First-principles data

RbLiSnBr5Cl [No. 1]
functional: AM05
cell volume per atom: 35.8 Å^3/atom

CoCuAl12 [No. 65]
functional: r2SCAN
cell volume per atom: 14.8 Å^3/atom

SrCuInS3 [No. 11]
functional: SevenNet-0 (machine-learned potential)
cell volume per atom: 22.2 Å^3/atom

Ni6AuAg3InSn [No. 156]
functional: HSE06
cell volume per atom: 16.0 Å^3/atom

BaRh2Zn [No. 166]
functional: r2SCAN
cell volume per atom: 23.5 Å^3/atom

Ta4Nb4Ru [No. 139]
functional: PET-OMat-S (machine-learned potential)
cell volume per atom: 17.7 Å^3/atom

ordered Sn0.5Si0.5 [No. 8]
functional: SevenNet-0 (machine-learned potential)
remark: doubtful: it relaxed to a cell whose proportions differ from the given one's by over 8%
cell volume per atom: 27.2 Å^3/atom

V12MoWMn2 [No. 139]
functional: PBEsol
cell volume per atom: 12.8 Å^3/atom